Computed values

Task: estimate the r²SCAN result for monoclinic Na2Ga2SeTe3 (C2).
Answer: a-axis lattice constant 12.21 angstrom, cell length b 7.087 angstrom, c lattice constant 6.959 angstrom, mass density 4.226 g cm⁻³, average distance from each atom to its closest neighbor 2.615 angstrom and ∠(a, c) of the conventional cell 122.4 degrees

Task: estimate the r²SCAN result for tetragonal Ba2ScO3Cl (P4/nmm).
Answer: frequency of the lowest Γ-point optical mode (negative values denote imaginary frequencies) 43.19 cm^-1, ε∞ (isotropic average) 3.764, zero-frequency electronic refractive index (directional average) 1.940 and birefringence n∥ − n⊥ relative to the optic axis -0.011

Task: estimate the HISS result for orthorhombic Sc4Sb3Se (Cmmm).
Answer: frequency of the lowest Γ-point optical mode (negative values denote imaginary frequencies) 73.64 cm^-1

Task: estimate the GGA-PBEsol result for monoclinic Sc2GeTe4 (C2/m).
Answer: atomic volume 28.6 Å³/atom

Q: What does EAM (force field) give for NiAg5 (Cmmm) (-0.75% biaxial strain in the (001) plane)?
A: The frequency of the lowest Γ-point optical mode (negative values denote imaginary frequencies) is 95.80 cm^-1.

Task: estimate the HSE06 result for cubic In3VSe4 (I-43m).
Answer: theoretical minimum direct band gap 2.025 eV

Task: estimate the GGA-PBEsol result for orthorhombic SrCuAl3 (Fmm2).
Answer: atomic volume 19.8 Å³/atom

Task: estimate the r²SCAN result for rhombohedral Sr2AuO2Cl (R-3m) (remark: doubtful).
Answer: harmonic mean of the directional hole effective masses 6.252 m_0

Q: What does HSE06 give for monoclinic MnPd2 (C2/m) (remark: not the ground state)?
A: The theoretical band gap is 0.00 eV.

Q: What does PBEsol on HSE06 bands + SOC give for NaTaSe2 (P-6m2)?
A: The electron mobility averaged over all directions at room temperature is 102.7 cm²/Vs, the basal-plane electron mobility at room temperature is 84.27 cm²/Vs, the c-axis component of the electron mobility tensor at room temperature is 139.5 cm²/Vs, the direction-averaged hole drift mobility at room temperature is 186.3 cm²/Vs, the basal-plane μp at room temperature is 254.6 cm²/Vs and the μh along c at room temperature is 49.87 cm²/Vs.

Task: estimate the GGA-PBEsol result for trigonal ScNaTe2 (P-3m1).
Answer: frequency of the lowest Γ-point optical mode (negative values denote imaginary frequencies) 92.90 cm^-1

Task: estimate the r²SCAN+D3(BJ) result for monoclinic InS (C2/m).
Answer: frequency of the lowest Γ-point optical mode (negative values denote imaginary frequencies) 45.41 cm^-1

Task: estimate the GGA-PBEsol result for tetragonal KLi2PS4 (I-42m).
Answer: static relative permittivity 7.4

Q: What does HSE06 give for orthorhombic NbAsS (Immm) (+3% uniaxial strain along [001], other dimensions held)?
A: The electronic DOS in a window of about ±0.2 eV centered on the Fermi energy is 0.585 states/eV per atom, the E_strain is 10.66 meV per atom and the applied uniaxial stress (σ > 0 for tension) is 6.645 GPa.

Task: estimate the GGA-PBEsol result for rhombohedral GaAl2BAs4 (R3m).
Answer: G_VRH 44.59 GPa, polycrystalline Young's modulus (Hill) 112.6 GPa, elastic stiffness coefficient c11 137.4 GPa, elastic stiffness coefficient c12 48.68 GPa and elastic stiffness coefficient c13 41.45 GPa

Q: What does GGA-PBEsol give for scheelite LuNbO4 (I41/a) (-0.5% biaxial strain in the (001) plane)?
A: The static relative permittivity is 23.5.
In the lab, unstrained LuNbO4 (C2/c) shows a static permittivity of 17.4 (ceramic, microwave frequency (GHz)).